{"compound": "In2SnS", "space_group": "I-42d", "system": "+4.5% biaxial strain in the (001) plane, other dimensions held", "method": "DFT-HSE06", "calculated band gap Eg [eV]": 0.00}
{"compound": "Sr3Al3Si2VO14", "space_group": "P321", "method": "DFT-PBEsol", "G_Hill [GPa]": 51.11, "E_VRH [GPa]": 132.4, "elastic tensor component C11 [GPa]": 161.1, "elastic tensor component C12 [GPa]": 74.47, "elastic tensor component C13 [GPa]": 73.69}
{"compound": "RuNi3Pt2", "space_group": "P3m1", "method": "PET-OMat-S (machine-learned potential)", "remark": "without LO-TO splitting", "highest-frequency Γ mode without LO–TO splitting [cm^-1]": 275}
{"compound": "CuInSnTe4", "space_group": "Imma", "method": "MACE-MPA-0 (machine-learned potential)", "G_Hill [GPa]": 13.56, "E_VRH [GPa]": 36.92, "νH": 0.361, "polycrystalline P-wave velocity [km s⁻¹]": 3.180, "transverse elastic wave velocity in the polycrystal [km s⁻¹]": 1.481, "Debye temperature (elastic) [K]": 158.1}
{"compound": "InNiF6", "space_group": "R-3", "system": "collinear AFM, moments changing sign from one (10-11) plane to the next", "method": "DFT-r2SCAN", "net spin moment [μB/atom]": 0.00}
{"compound": "ordered Sc2SiTe0.25Se0.75", "space_group": "R-3m", "method": "PET-OMat-S (machine-learned potential)", "G_Hill [GPa]": 40.54, "E_VRH [GPa]": 102.2, "elastic tensor component C11 [GPa]": 116.5, "elastic tensor component C12 [GPa]": 41.71, "elastic tensor component C13 [GPa]": 51.60, "elastic tensor component C33 [GPa]": 119.3}
{"compound": "Mg2IrRhZn4", "space_group": "Amm2", "method": "DFT-r2SCAN", "V/N [Å3/atom]": 16.2}
{"compound": "BaCdO2", "space_group": "P4/mmm", "method": "DFT-r2SCAN", "Debye temperature (elastic) [K]": 320.3}
{"compound": "CoCl3", "space_group": "C2/m", "method": "r2SCAN+rVV10", "mean Cl-site bond distance (CN = 2) [Å]": 2.237}
{"compound": "SnTeS4", "space_group": "P2/m", "method": "r2SCAN+rVV10", "calculated minimum direct band gap [eV]": 1.306}
{"compound": "PbTiAs2O8", "space_group": "C2/m", "method": "MACE-MPA-0 (machine-learned potential)", "remark": "without LO-TO splitting", "highest-frequency Γ mode without LO–TO splitting [cm^-1]": 881}
{"compound": "Zr", "space_group": "Fm-3m", "method": "PET-MAD-S 1.6 (machine-learned potential)", "G_Hill [GPa]": 16.62, "E_VRH [GPa]": 46.33, "νH": 0.394, "polycrystalline P-wave velocity [km s⁻¹]": 3.848, "transverse elastic wave velocity in the polycrystal [km s⁻¹]": 1.609, "Debye temperature (elastic) [K]": 188.9, "observed": "Zr (P63/mmc): shear modulus 36 GPa (polycrystal, 298 K, arc-melted sponge Zr, dynamic), longitudinal speed of sound 4.65 km/s (polycrystal, 293 K), transverse speed of sound 2.25 km/s (polycrystal, 293 K), Debye temperature 290 K (calorimetric, limit T to 0 K); Zr (hcp, P63/mmc): Young's modulus 96 GPa; Zr (α, P63/mmc): Poisson's ratio 0.35"}
{"compound": "ScCo2Sn", "space_group": "P4/mmm", "system": "P4/mmm ordering, 67% unlike pairs", "method": "DFT-PBEsol", "energy relative to the Fm-3m ordering [meV/atom]": 105.9}
{"compound": "Hf2Mn3Fe", "space_group": "R-3m", "method": "PET-OMat-S (machine-learned potential)", "V/N [Å3/atom]": 14.1}
{"compound": "Sr2Pd3CuBi4", "space_group": "P-4m2", "method": "DFT-r2SCAN", "V/N [Å3/atom]": 25.4}
{"compound": "Ca9Te2SeC9", "space_group": "P-62m", "method": "rSCAN", "harmonic average of the effective mass of holes over crystal directions [m0]": 0.489}